formula, space group, case, theory, result
Nb2W2S7Te, P3m1, -, GFN1-xTB (tight binding), DOS within ~0.4 eV of EF 0.584 states/eV per atom
Al₄Ir₃Ru₃Ti₂, No. 44, -, r2SCAN+rVV10, DOS within ~0.4 eV of EF 0.246 states/eV per atom
In₆Ag₆Ba, No. 12, "neutral In vacancy defect (site 2 of 3), 26-atom simulation cell", DFT-r2SCAN, DOS within ~0.4 eV of EF 0.361 states/eV per atom
Sr2PdNi3As4, P-4m2, "neutral As interstitial, 30-atom cell", BEEF-vdW, DOS within ~0.4 eV of EF 0.470 states/eV per atom
Ti4C2AsP, P-6m2, -, AM05, DOS within ~0.4 eV of EF 0.538 states/eV per atom
Sr₂Ag₂PBi, No. 156, "neutral Sr vacancy defect (site 2 of 2), 24-atom simulation cell", DFT-PBEsol, DOS within ~0.4 eV of EF 0.247 states/eV per atom
Ga₄Pd₈Y, No. 12, "neutral Pd interstitial, 26-atom simulation cell", mBEEF, DOS within ~0.4 eV of EF 0.363 states/eV per atom
NbW5Mo2, C2/m, "neutral Nb-on-W antisite (next to 2 Nb and 6 W), 24-atom cell", DFT-r2SCAN, DOS within ~0.4 eV of EF 0.427 states/eV per atom
Cu₅Ag₄, No. 156, "Mg substituting for Ag (site 2 of 4), with 3.57% magnesium", DFT-r2SCAN, DOS within ~0.4 eV of EF 0.284 states/eV per atom
ordered Sn₀.₃₇₅Si₀.₆₂₅, No. 156, "neutral Sn vacancy defect (next to 1 Si and 3 Sn), 32-atom simulation cell", LAK, DOS within ~0.4 eV of EF 0.224 states/eV per atom
Ga₃AuSc₄, No. 123, "neutral antisite Sc on the Ga sublattice (site 1 of 2), 32-atom simulation cell", r2SCAN+rVV10, DOS within ~0.4 eV of EF 0.722 states/eV per atom
Zn₃Au₂, No. 164, -, DFT (LDA), DOS within ~0.4 eV of EF 0.328 states/eV per atom
anti-CdI2-type Ti₂O, -, "S substituting for O, on 1 of 9 sublattice sites", AM05, DOS within ~0.4 eV of EF 0.476 states/eV per atom
Y3Si2, P4/mbm, -, SCAN, DOS within ~0.4 eV of EF 0.749 states/eV per atom
Cu₄BaP₂, No. 166, -, r2SCAN+SOC, DOS within ~0.4 eV of EF 0.242 states/eV per atom
Pt₂Mo, No. 63, "neutral O interstitial, 36-atom simulation cell", r2SCAN+rVV10, DOS within ~0.4 eV of EF 0.552 states/eV per atom
Mn₂Pt₃Co₄, No. 12, -, HISS, DOS within ~0.4 eV of EF 0.290 states/eV per atom; spin polarization near the Fermi level -30.53 %; largest local magnetic moment (spin contribution) 4.100 μB
SnRe₃S₄Te₄, No. 160, "P substituting for S (next to 3 Re), on 1 of 16 sublattice sites", DFT-HSE06, DOS within ~0.4 eV of EF 0.319 states/eV per atom
AlNi₄Ca₂Si₃, No. 115, "neutral H interstitial, 30-atom simulation cell", DFT (LDA), DOS within ~0.4 eV of EF 0.583 states/eV per atom
IrSr₂Ge, No. 160, "Ni substituting for Ir, with 25% nickel", DFT-HSE06, DOS within ~0.4 eV of EF 0.654 states/eV per atom
Pt₃Ti₄, No. 148, -, optB88-vdW, DOS within ~0.4 eV of EF 1.071 states/eV per atom
ZrAg4, C2/m, -, LDA (VWN), DOS within ~0.4 eV of EF 0.446 states/eV per atom
In₃Rh₂Ti₃, No. 189, "neutral antisite Ti on the In sublattice, 24-atom simulation cell", DFT-r2SCAN, DOS within ~0.4 eV of EF 0.753 states/eV per atom
HfZrTa2Ge2, I4mm, "W substituting for Ta, 1 in 10", r2SCAN+SOC, DOS within ~0.4 eV of EF 0.386 states/eV per atom
Ga₃Nb₂Hf, No. 10, -, r2SCAN+SOC, DOS within ~0.4 eV of EF 0.426 states/eV per atom
PdCrAs, No. 189, "P substituting for As (next to 6 Cr and 3 Pd), with 11.1% phosphorus", DFT-r2SCAN, DOS within ~0.4 eV of EF 0.237 states/eV per atom; spin polarization near the Fermi level 20.89 %; total magnetic moment per cell 28.52 μB; largest local magnetic moment (spin contribution) 3.197 μB
GaZn₂AuBa, No. 107, "neutral Ga interstitial, 25-atom simulation cell", DFT-r2SCAN, DOS within ~0.4 eV of EF 0.393 states/eV per atom
Al₂CuTi, No. 8, "Ta substituting for Ti, on 1 of 9 sublattice sites", DFT-HSE06, DOS within ~0.4 eV of EF 0.478 states/eV per atom
Al₂Pd₂La, No. 129, "Zn substituting for Pd (4-fold site), on 1 of 16 sublattice sites", DFT-r2SCAN, DOS within ~0.4 eV of EF 0.663 states/eV per atom
ordered PtS₀.₂SeTe₀.₈, No. 156, "Sb substituting for Se (site 4 of 5), on 1 of 15 sublattice sites", optB88-vdW, DOS within ~0.4 eV of EF 0.346 states/eV per atom
ordered WCr₂Ge₀.₅Si₀.₅, No. 123, -, DFT-r2SCAN, DOS within ~0.4 eV of EF 0.533 states/eV per atom; spin polarization near the Fermi level -34.87 %; largest local magnetic moment (spin contribution) 1.365 μB
Zr₃Hf₄C₂N₅, No. 107, -, DFT-HSE06, DOS within ~0.4 eV of EF 0.228 states/eV per atom